Crystal, Case, Method, Remark, Result
gas-phase dissociation TaCl5(PMe3)⁺ → TaCl4(PMe3)⁺ + Cl, -, ωB97M-V//ωB97X-D3(BJ), not checked against measurements, dissociation energy D_0 1.32 eV
densified SiO2 glass, "one Xe atom, bottleneck of one cell, ring = 9 Si + 9 O, d(bottleneck center–nearest atom) = 1.64 Å in the unperturbed host, guest–host d_min = 2.68 Å for Xe···O", transition-state theory on r2SCAN+rVV10, not checked against measurements; the glass is a bond-switching model; uncertain by an order of magnitude or more; a real film may be far more permeable, base-10 logarithm of the gas permeability of that cell in mol/(m·s·Pa) at 25 °C in the dilute limit -90.8; base-10 logarithm of the gas permeability of that cell in mol/(m·s·Pa) at 200 °C in the dilute limit -62.6; base-10 logarithm of the gas permeability of that cell in mol/(m·s·Pa) at 400 °C in the dilute limit -48.4; base-10 logarithm of the gas permeability of that cell in mol/(m·s·Pa) at 900 °C in the dilute limit -33.9